Calculated properties

Formula  System  Method  Remark  Reaction enthalpy at 298 K [eV]
reaction Ni(CH2CHCH2)Cp(g) + 2 SiH3N(CH3)2(g) → NiSi2(s) + 2 CH3NCH2(g) + 4 C2H2(g) + 5 H2(g)  -  CCSD(T) with measured sublimation enthalpies and rev-vdW-DF2's formation energy of the solid  -  8.57
reaction MoI4(g) + 2 H2O(g) → Mo(s) + O2(g) + 4 HI(g)  -  ωB97M(2) with measured sublimation enthalpies  the same calculation in ωB97M-V missed its lab check  5.29
CoSi2(s) growth from Co(CO)4 and Si2H6 vapors with 4 CO and 3 H2 as gaseous by-products per formula unit  -  ωB97M(2) with measured sublimation enthalpies and rev-vdW-DF2's formation energy of the solid  the same calculation in ωB97M-V missed its lab check  0.97
reaction NiCl2(g) → Ni(s) + Cl2(g)  -  ωB97M-V with measured sublimation enthalpies  this method missed its lab check  0.69
reaction Rh(CH2CHCH2)(CO)2(g) + 1/4 N2H4(g) → Rh(s) + CH3CHCH2(g) + 2 CO(g) + 1/4 N2(g)  -  ωB97M-V with measured sublimation enthalpies  this method missed its lab check  -0.66
reaction Ru(EtCp)2(g) + 1/3 CH3CH(CH3)OH(g) → Ru(s) + 1/3 CH3C(CH3)O(g) + 14/3 CH3CCH(g)  -  ωB97M-V with measured sublimation enthalpies  this method missed its lab check  8.01
the reaction Ir(MeCp)(chd)(g) + 63/4 O2(g) → Ir(s) + 12 CO2(g) + 15/2 H2O(g)  chd: 1,3-cyclohexadiene  CCSD(T) with measured sublimation enthalpies  -  -70.34
reaction TaCp(CO)4(g) + 9/2 [Al(CH3)2Cl]2(g) + 5 H2(g) → Al3Ta(s) + 6 Al(CH3)3(g) + CpH(g) + 4 CO(g) + 9 HCl(g)  -  CCSD(T) with measured sublimation enthalpies and rev-vdW-DF2's formation energy of the solid  -  18.05